compound & symmetry & case & functional & remark & result \\
\hline
oxygen interstitial close to the amorphous ZrO2/amorphous SiO2 interface & - & d = 0.4 Å into a-ZrO2 (interface 1), coordination 1 O + 1 Zr for charge +2 and 1 Si + 1 Zr for charge -2 & DFT-HSE06 & one site in one model; the glass itself may hold the carrier; includes a wider rearrangement of the stack; not converged with the cell's size; this method missed its lab check & defect level (+2/+1) above E_V of a-ZrO2 0.54 eV; depth of the (+2/+1) defect level below the conduction band edge of amorphous ZrO2 4.52 eV; defect level (+2/+1) above E_V of a-SiO2 1.31 eV; depth of the (+2/+1) defect level below the conduction band edge of amorphous SiO2 6.16 eV \\
ordered Hf0.5Zr0.5O2 & Pc & W-H pair (W_{Hf}–H_{i}), polar orthorhombic phase, Hf and Zr in alternate (001) planes, charge -1, spin 1, about C1 symmetry, nucleus: Zr with 7 O at 2.04 to 2.26 Å, 3.41 Å from the atom with the most spin & DD-PBE0 on HSE06 geometries & not checked against measurements & ⁹¹Zr nuclear quadrupole coupling constant (NQCC) 22.7 MHz \\
zinc-blende gallium arsenide & - & C-Li pair (C_{As}–Li_{i}), charge 0, C3v symmetry, local vibrational mode: the highest of 4, mainly a stretch of Ga-C & DFT-r2SCAN & - & harmonic frequency ω 543 cm-1; harmonic wavenumber for a supercell of 64 lattice sites with single-k-point sampling 554 cm-1; harmonic frequency with ⁶Li replacing ⁷Li at the defect's Li site 544 cm-1; harmonic wavenumber ν̃ with the defect's carbon-12 atom replaced by carbon-13 523 cm-1 \\
one H atom filling a monovacancy 3.9 Å beneath the Pd(100) surface & - & H at the side of the vacancy, vacancy formation included & RPBE on rescaled rev-vdW-DF2 geometries & the same calculation in rev-vdW-DF2 missed its lab check on pure metals & substitutional energy of H in place of Pd (H from ½ H2 gas, Pd to bulk Pd) 0.87 eV \\
gaseous CrCpF & - & name: (cyclopentadienyl)fluorochromium & PBE0-D3(BJ)//ωB97X-D3(BJ) & not checked against measurements & vertical ionization energy 7.23 eV; ionization energy (adiabatic) 6.98 eV; EA_v 0.53 eV; adiabatic electron affinity EA_ad 0.90 eV; vertical detachment energy (VDE) of the anion 1.50 eV \\
titanium diboride & P6/mmm & Bi diffusion via vacancies, on the Ti sublattice, in a pair with one Ti vacancy & optB86b-vdW on r2SCAN geometries & not checked against measurements; an upper bound; activation energies built on it missed their lab check & E_m in the (001) plane 5.55 eV; upper limit on the migration energy for diffusion in all three dimensions 8.64 eV; highest saddle-point energy for solute jumps, relative to the most stable solute–vacancy pair 0.99 eV \\
reaction Ni(CH3CH(CH2)NC(CH3)NCH(CH3)CH3)* → Ni* + CH3CH(CH2)NC(CH3)NCH(CH3)CH3* on Ni/Si-terminated NiSi(010) (axes b < a < c) & - & - & harmonic transition-state theory on optB88-vdW//rev-vdW-DF2 & the same calculation in rev-vdW-DF2 missed its lab check on barriers; the barrier may be too low, as DFT didn't follow the whole path & log10 k_f(200 °C) in s⁻¹ 0.6; log10 k_f(300 °C) in s⁻¹ 2.7; log10 k_f(400 °C) in s⁻¹ 4.2; log10 of the backward rate constant in site⁻¹ s⁻¹ at 300 °C and unit coverages 2.5 \\
monoclinic HfO2 & P21/c & Ba on Hf's site next to a vacancy of O, on the O site with 3 Hf neighbours at a mean 2.08 Å, net spin 0 μB at charge -2 and 1 μB at charge -3 & HISS & such values missed their lab check & relaxation energy in charge state -2, from the equilibrium geometry of charge state -3 0.89 eV; Huang–Rhys factor S for relaxation in charge state -2 from the geometry of charge state -3 22; effective harmonic phonon energy of the q = -2 potential energy curve in the -2/-3 configuration coordinate diagram 32 meV; relaxation energy in charge state -3, from the equilibrium geometry of charge state -2 0.80 eV; Huang–Rhys factor S for relaxation in charge state -3 from the geometry of charge state -2 20; effective harmonic phonon energy of the q = -3 potential energy curve in the -2/-3 configuration coordinate diagram 32 meV \\